Computed values

HSE06 run on SiGe5N8 (Pm, no. 6) finished: calculated widest gap near the Fermi level = 3.818 eV, calculated gap between filled and empty levels = 3.818 eV
PET-MAD-S 1.6+D3(BJ) (machine-learned potential) run on Mo2W2S5Se3 (Cm, no. 8) finished: formation energy = -0.9 eV per atom
revPBE run on B2 AlCo (Pm-3m, no. 221), (110) surface plane, 8.0 Å thick layer (remark: doubtful: it includes the strain energy of another functional's geometry) finished: surface energy = 2.0 J/m²
LAK run on HfTiTa4Nb2C8 (P-1) (remark: doubtful: it includes the strain energy of another functional's geometry) finished: formation energy = -0.8 eV per atom
PBEsol run on Re3N (P-6m2, no. 187) finished: formation energy = -0.1 eV per atom
PBE run on rock-salt InN (Fm-3m), (110) surface, 11.5 Å film (remark: doubtful: it includes the strain energy of another functional's geometry) finished: surface energy = 1.4 J/m²
LAK run on LaCeB4C4 (P4/m) (remark: doubtful: it includes the strain energy of another functional's geometry) finished: energy of mixing from CeB2C2 and LaB2C2 in the P4/mbm structure = 32.57 meV/atom
PBEsol run on γ''-NbNi3 (I4/mmm, no. 139), (100) surface plane, 3.6 Å thick layer finished: work function = 4.6 eV
PBEsol run on MoS2, Re-on-Mo substitution (ReMo) in a sheet, x_Re = 14.3% (remark: doubtful: the moment doesn't fit the electron count, so bands are partly filled on this k-mesh) finished: net spin moment of the cell = 0.554 μB, largest spin moment on one atom = 0.162 μB
PW91 run on VMgPBr (P4/mmm, no. 123) finished: largest spin moment on one atom = 2.724 μB
LDA run on ZrHf (P-6m2, no. 187), (11-20) surface plane, 6.4 Å thick layer (remark: doubtful: it includes the strain energy of another functional's geometry) finished: surface energy = 2.1 J/m²
r²SCAN run on BaCu2S2 (I4/mmm), Cs substituting for Ba, 1 in 5 finished: calculated widest gap near the Fermi level = 1.032 eV, calculated gap between filled and empty levels = 0.000 eV [measured: undoped BaCu2S2 (α, Pnma): band gap = 2.3 eV]